{"formula": "H-covered Si(001)-2×1", "case": "reaction Si3H8(g) + H* → Si2H5* + SiH4(g) (exchange with a surface group; the molecule's Si atom gives one of its own H atoms to the leaving group, and takes the surface's) at a surface Ge atom next to Si, lateral cell area of 2.36 nm²", "xc": "r²SCAN+rVV10", "difference in zero-point energy between the transition state and the adsorbed state [eV]": -0.05, "ZPE(TS) − ZPE(separated reactants) [eV]": -0.01, "zero-point energy correction to the adsorption energy before reaction [eV]": 0.04, "ZPE correction to the reaction energy, separated reactants → separated products [eV]": 0.00}
{"formula": "α-cristobalite SiO₂(101) with 4.9 single Si-OH groups per nm²", "case": "reaction O-Hf(C5H5)(NMe2)2* + H2 → O-HfH(C5H5)(NMe2)* + HNMe2 (co-reactant's ligand exchange; following O-H* + HfCp(NMe2)3 → O-Hf(C5H5)(NMe2)2* + HNMe2; the grafted Hf is bonded to one O of the surface), lateral cell area of 1.63 nm²", "xc": "r²SCAN+rVV10", "difference in zero-point energy between the transition state and the adsorbed state [eV]": 0.05, "ZPE(TS) − ZPE(separated reactants) [eV]": 0.12, "zero-point energy correction to the adsorption energy before reaction [eV]": 0.07}
{"formula": "Cl/Si(111)", "case": "reaction SiH2(g) + Cl* → SiH2Cl* (insertion in a surface bond) at a surface Si atom, lateral cell area of 1.15 nm²", "xc": "r²SCAN+rVV10", "remark": "other bonds change too; the saddle covers only part of the step; the saddle may be that of another motion", "zero-point correction to the activation barrier (from an intermediate) [eV]": -0.06}